At the r2SCAN meta-GGA level, a Fe atom occupying an Al lattice site (site 2 of 3) in WAl₅ (space group No. 182) (1 in every 40 substituted) shows a lattice parameter a of 4.858 angstrom, a unit-cell parameter c of 8.837 angstrom, an average distance from the impurity site to the 12 nearest atoms of 2.732 angstrom and a change in average atomic volume of -0.371 %.